Sr2AuCu (P21/m), Na substituting for Sr (next to 3 Au and 4 Cu), 1 in 16 | DFT (r2SCAN) | average DOS within approximately ±0.4 eV of the Fermi level: 0.492 states/eV per atom
ScRhNiSi3 (C2/m), Ga incorporated on the Si sublattice (Ga_{Si}) (3-fold site), 1/24 substitution | hybrid DFT (HSE06) | average DOS within approximately ±0.4 eV of the Fermi level: 0.283 states/eV per atom
Ga3AlP3As (Pmm2), Zn incorporated on the Al sublattice (Zn_{Al}), 1/4 substitution | DFT-PBEsol | ΔE_sub: 1.21 eV
BaMnPF (P4/nmm), (100) surface plane, 7.9 Å slab | mBEEF | average DOS within approximately ±0.2 eV of the Fermi level: 0.388 states/eV per atom | spin polarization near the Fermi level: -28.71 % | largest local spin magnetic moment μ_spin: 3.760 μB
Ta4W5Mo (P4/mmm), (110) surface, 4.5 Å film | hybrid DFT (HSE06) | work function: 4.72 eV
InGaSe2 (Pmma), ultrathin sheet, 1-layer | r2SCAN+D3(BJ) | electron affinity: 3.94 eV
SrAuSbTe3 (P21/m), Si substituting for Sb, 1 in 4 | DFT (r2SCAN) | calculated HOMO-LUMO energy gap ΔEHL: 0.000 eV
Mo3Se3I (R-3), neutral I on the Mo site (I_{Mo}), 28-atom cell, μi = μi(pure element) | optB88-vdW (remark: doubtful: it includes the strain energy of another functional's geometry) | defect formation energy: 4.35 eV
Ga5P4Sb (Cm) | r2SCAN+SOC (remark: doubtful) | directionally averaged hole effective mass (harmonic mean): 0.202 m₀
Zr4Si5Ge3 (Cm) | DFT-PBEsol | average DOS within approximately ±0.4 eV of the Fermi level: 0.297 states/eV per atom | Hill shear modulus: 93.95 GPa | VRH-averaged elastic modulus E: 226.9 GPa | highest Γ-point phonon frequency of the simulation cell: 388.2 cm-1 | ΔH_mix relative to ZrSi2 (Cmcm) and ZrGe2 (Cmcm): 15.20 meV/atom | ν (Hill average): 0.208
ZnCdGa (P4/nmm) | PET-MAD-S 1.6 (machine-learned potential) | volume: 18.5 Å^3/atom
Hf4PtGa3 (Pmm2), neutral Ga vacancy defect (Vac_{Ga}) (site 3 of 3), 32-atom cell, μi = μi(pure element) | DFT (r2SCAN) | defect formation energy: 2.94 eV
Hf2ZrSe2Te4 (P3m1), P incorporated on the Se sublattice (P_{Se}) (next to 3 Zr), 1/8 substitution | r2SCAN+D3(BJ) | average DOS within approximately ±0.4 eV of the Fermi level: 0.171 states/eV per atom
FeNi6 (R-3), (10-11) surface, 4.1 Å film | r2SCAN+rVV10 (remark: doubtful) | spin polarization near the Fermi level: -74.23 %
Zr5Ge2Sb (Fmmm) | BEEF-vdW | average DOS within approximately ±0.4 eV of the Fermi level: 0.900 states/eV per atom
CuNb2Se6 (C2/m), ultrathin sheet, 1-layer | HSE06+D3(BJ) | average DOS within approximately ±0.2 eV of the Fermi level: 0.335 states/eV per atom
Ag3Cu2 (I4/mmm), (110) surface, 7.9 Å film | HSE12s | calculated Eg: 0.00 eV
Ru2B3 (P6_3/mmc), Ga incorporated on the Ru sublattice (Ga_{Ru}), 3.57% Ga substitution | DFT (r2SCAN) | average DOS within approximately ±0.4 eV of the Fermi level: 0.219 states/eV per atom
Hf6C5 (R-3m) | r2SCAN+SOC | average DOS within approximately ±0.4 eV of the Fermi level: 0.402 states/eV per atom
SrOs2O6 (P-31m), (10-11) surface plane, 3.4 Å slab | hybrid DFT (HSE06) | E_vac − E_VBM: 4.83 eV
Hf4MnFe3 (P4/mmm) | DFT (r2SCAN) | C13: 38.42 GPa | C33: 324.3 GPa | C44: 74.49 GPa | largest local spin magnetic moment μ_spin: 0.809 μB | ν (Hill average): 0.128 | isotropic aggregate VP: 3.986 km/s
Ta3V8Au (P3m1), Sc incorporated on the Ta sublattice (Sc_{Ta}) (next to 3 Au, 1 Ta and 12 V), 11.1% Sc substitution | r2SCAN+rVV10 | average DOS within approximately ±0.4 eV of the Fermi level: 0.931 states/eV per atom
TaW2Mo (F-43m), neutral Mo vacancy, 32-atom cell | DFT (r2SCAN) | average outward relaxation of the first-neighbor shell around the defect: -0.046 Å | maximum atomic displacement in the host lattice: 0.095 Å
InGaTe2 (I4/mcm), (101) surface, 7.8 Å film | HISS (remark: doubtful: it includes the strain energy of another functional's geometry) | specific surface energy: 0.35 J/m2